orthorhombic NaNiVO4 [Cmcm, no. 63] / rev-vdW-DF2 (remark: doubtful: it includes the strain energy of another functional's geometry) / E_f: -1.93 eV/atom